Li4BaP2 (R-3m) was studied in MVS, where its hole mass (harmonic mean over directions) equals 0.547 m_e. CuPN2 (I-42d) (-2.4% equibiaxial strain in (110), other strain components zero) was studied in r2SCAN+D3(BJ), where its static dielectric constant equals 9.8. Within rev-vdW-DF2, BSF (P3m1) is found to have a volume of 13.6 Å³/atom. Within DFT (PBEsol), CaBiAsO6 (P312) (+1% equibiaxial strain in (11-20), other strain components zero) is found to have a static dielectric constant of 12.7. BaPt3Ga4 (P4/mmm) was studied in DFT (PBEsol), where its bulk modulus equals 102 GPa. Within DFT-LDA, KLiMgS2 (I-4m2) (remark: doubtful: it includes the strain energy of another functional's geometry) is found to have a formation energy of -1.46 eV/atom. CaAg4P2 (Cmmm) was studied in r2SCAN meta-GGA (remark: without LO-TO splitting), where its highest zone-center phonon frequency equals 395 cm-1. Within HISS, YNiGa2Al4 (P4/mmm) is found to have a calculated band gap of 0.00 eV. wurtzite BP ([11-20] axis strained uniaxially by +1.6%) was studied in DFT (PBEsol), where its lowest optical phonon at the zone centre (negative if imaginary) equals 208.0 cm⁻¹. zinc-blende SiGe (F-43m) (+1.5% biaxial strain in the (111) plane, other dimensions held) was studied in HSEsol, where its calculated band gap equals 1.00 eV. Measurements on Si0.5Ge0.5 (alloy, amorphous) find an optical gap of 1.43 eV (film, hydrogenated a-Si,Ge:H, about 50 at.% Ge, magnetron sputtered, Tauc plot). MgZnGeO4 (Imma) was studied in DFT (PBEsol), where its volume equals 10.2 Å³/atom. Within MACE-MPA-0 (machine-learned potential), LaAg4In (F-43m) is found to have a volume of 21.5 Å³/atom.